DFT results

Q: What does LAK on r2SCAN geometries give for a Zn atom (bonded to 4 O; 3.79 Å from the defect) at an O vacancy (charge +2; the missing O was bonded to 4 Zn; nearest metals Zn at 2.2 Å, Zn at 2.5 Å, Zn at 2.6 Å, Ga at 3.3 Å and Ga at 3.6 Å) in amorphous oxide with a metal composition of In:Ga:Zn = 1:1:2 (remark: such values missed their lab check; a learned potential made the glass)?
A: The C_Q (e²qQ/h) of ⁶⁷Zn is 21.9 MHz.

Q: What does LAK on r2SCAN geometries give for a Zn atom (bonded to 4 O; to 5 O without the defect; 2.28 Å from the defect) at an O vacancy (charge +2; the missing O was bonded to 1 Ga and 3 Zn; nearest metals Zn at 2.1 Å, Zn at 2.3 Å, Zn at 2.5 Å, Ga at 3.1 Å and Zn at 3.3 Å) in amorphous GaZnO_x (Ga/Zn = 1/2) (remark: such values missed their lab check; a learned potential made the glass; includes a lasting rearrangement of the glass)?
A: The C_Q (e²qQ/h) of ⁶⁷Zn is 18.6 MHz.